Simulation summary

| Compound | System | Theory | Remark | Initial-state chemical shift of the O 1s binding energy from its mean in the defect-free film [eV] | O 1s binding energy shift in the initial-state approximation, relative to the same atom without the defect [eV] |
|---|---|---|---|---|---|
| InGaZnO4 quenched into the amorphous state at 270 K ps⁻¹ | O atom (bonded to 1 In and 2 Ga; to 1 In, 2 Ga and 1 Zn without the defect; 2.73 Å from the defect) at an O vacancy holding one H (charge -1; as H on metal; the missing O was bonded to 2 In and 2 Zn; nearest metals Zn at 1.8 Å, In at 2.1 Å, Zn at 2.1 Å, In at 2.4 Å and Ga at 3.3 Å) | r2SCAN | not checked against measurements; a learned potential made the glass; it may ionize in a larger cell; metals trap two of the electrons, and in HSE06 such forms are almost never as stable as charge +1; without the cell's charged background, about 0.2 eV higher per unit of positive charge; with the core hole its sign may differ | -0.07 | -0.16 |